formula	symmetry	system	functional	remark	result
CoOsBaO₆	P312	-	r2SCAN meta-GGA	-	largest spin moment on one atom 0.532 μB
Pd₅Mn	Amm2	neutral Vac_Pd (site 1 of 3), 36 atoms per supercell	GGA-PBEsol	-	density of states within about 0.4 eV of the Fermi level 1.213 states/eV per atom; spin polarisation near the Fermi level -0.86 %; net spin moment of the cell 0.167 μB; largest spin moment on one atom 3.957 μB
Pb₂GaLiO₆	P3̄1m	(101̄0) surface, t_film = 18.7 Å	GGA-PBEsol	-	electron affinity 6.32 eV
La₂AsBi	C2/m	-	GGA-PBEsol	-	lattice constant a 6.344 Å; lattice constant b 6.338 Å; lattice constant c 6.352 Å; density 7.304 g/cm³; mean distance to the nearest neighbour 3.169 Å; mean distance from Bi to its 6 nearest neighbours 3.172 Å
CrIr2Rh	Amm2	neutral H interstitial, 32-atom cell	GGA-PBEsol	-	density of states within about 0.4 eV of the Fermi level 0.886 states/eV per atom; spin polarisation near the Fermi level 16.25 %; net spin moment of the cell 3.208 μB; largest spin moment on one atom 0.696 μB
Sr₂TeH₂	I4/mmm	I_Te, sublattice concentration 1/9	r²SCAN+SOC	-	calculated widest gap near the Fermi level 1.967 eV; calculated gap between filled and empty levels 0.000 eV
ThCs₂Cl₆	Fm3̄m	Rb_Cs, sublattice concentration 1/8	HSE06 hybrid DFT	-	calculated widest gap near the Fermi level 6.494 eV; calculated gap between filled and empty levels 6.494 eV
MnCrV₄	P4/mmm	-	DFT-LDA	doubtful: it includes the strain energy of another functional's geometry	formation energy -0.15 eV/atom
Cu₂NaKTe₂	P3̄m1	(112̄0) surface, t_film = 11.0 Å	HSE06 hybrid DFT	-	ionization energy 4.69 eV
K2NiF4-type CrSr₂O₄	-	-	r2SCAN meta-GGA	-	density of states within about 0.4 eV of the Fermi level 0.344 states/eV per atom; spin polarisation near the Fermi level 99.98 %; largest spin moment on one atom 1.770 μB
Cd₂MgSTe₂	Cm	(010) surface, t_film = 6.6 Å	r2SCAN meta-GGA	-	surface energy 0.36 J/m2
PtYP	P6̄m2	(112̄0) surface, t_film = 6.1 Å	GGA-PBEsol	-	surface energy 1.59 J/m2
In₃Sr₂Ba	-	film, in (101) orientation,, roughly 8 Å in thickness, a {310} face of the cubic parent, outermost indium substituted with thallium	GGA-PBEsol	-	density of states within about 0.2 eV of the Fermi level 0.697 states/eV per atom
Bi₃Sb₃Te₈	C2/m	-	r2SCAN meta-GGA	-	volume 34.8 Å³/atom
Cu₅YLa₄	P4/mmm	-	r2SCAN meta-GGA	-	volume 23.5 Å³/atom
AlCoLa	Pbcm	Pd_Co, sublattice concentration 1/8	r2SCAN meta-GGA	-	density of states within about 0.4 eV of the Fermi level 0.702 states/eV per atom